Simulation summary

Formula; Space group; System; Method; Remark; Result
CdPtSn; F-43m; -; HSE; without LO-TO splitting; highest zone-center phonon frequency 141 cm⁻¹
tetragonal TiGeO4; I41/amd, tetragonal; -; r²SCAN; -; calculated smallest direct gap 3.153 eV
tetragonal MnPd5As; P4/mmm, tetragonal; 120° spin spiral; GGA-PBEsol; -; net magnetic moment 0.00 μB per atom
trigonal CdHfF6; P3, trigonal; -; BEEF-vdW; doubtful: it includes the strain energy of another functional's geometry; energy relative to the R-3 order 71.51 meV/atom
tetragonal Na4SeO5; I4, tetragonal; -; r²SCAN; -; mean electron effective mass 0.56 electron masses
tetragonal CuCoC4N4Se4; I-4, tetragonal; -; r²SCAN; -; "density of states within about 0.4 eV of the Fermi level 0.425 states/eV per atom; spin polarisation near the Fermi level -36.79 %; largest spin moment on one atom 2.611 μB"
rhombohedral GeSc2Te4; R3m, rhombohedral; -; DFT-LDA; doubtful: it includes the strain energy of another functional's geometry; formation energy -0.84 eV per atom
Co2TiSi2; I4/mmm; -; PET-OMat-S (machine-learned potential); -; formation energy -0.61 eV per atom
monoclinic C4H4O2; P21, monoclinic; pressure: 1 GPa; r2SCAN+D3(BJ); doubtful: two programs disagree under rVV10; hole mass (harmonic mean over directions) 2.888 m_e
orthorhombic InGa6As5Bi2; Imm2, orthorhombic; +2.25% (001) biaxial strain; r²SCAN; -; "density of states within about 0.4 eV of the Fermi level 0.057 states/eV per atom; energy relative to the unstrained cell 7.106 meV/atom; mean in-plane stress, positive in tension 1.967 GPa"
orthorhombic Al4ZrGeS10; Amm2, orthorhombic; -1% (100) biaxial strain; TASK; -; hole mass (harmonic mean over directions) 0.587 m_e
orthorhombic BaSr3SeTe3; Amm2, orthorhombic; -; GGA-PBEsol; doubtful; mean electron effective mass 0.35 electron masses
tetragonal CaCoSn2; P4/nmm, tetragonal; pressure: 6 GPa; PBEsol+DMFT; -; calculated band gap 0.00 eV
rhombohedral P2Te2S; R-3m, rhombohedral; -; HSE06+D3; -; "density 5.144 g/cm³; mean distance to the nearest neighbour 2.615 Å; lattice constant a 3.720 Å; lattice constant c 28.21 Å; mean distance from the P site to its 6 nearest neighbours 2.621 Å"
trigonal Pt2Ni3Pb4; P3m1, trigonal; -; MACE-MPA-0 (machine-learned potential); -; formation energy -0.04 eV per atom
tetragonal Cs2CrOBr5; I4mm, tetragonal; -; CHGNet 0.3.0 (machine-learned potential); -; volume 34.5 Å³ per atom